First-principles data

formula	symmetry	theory	electrons per atom (filled shells, As 4s)	band centre from the valence band top (filled shells, As 4s) [eV]	electrons per atom (filled shells, As 4p)	electrons per atom (filled shells, I 5p)	band centre from the valence band top (filled shells, I 5p) [eV]
NaAsI4	C2/c, #15	r2SCAN+rVV10	2.0	-10.01	2.7	5.3	-1.35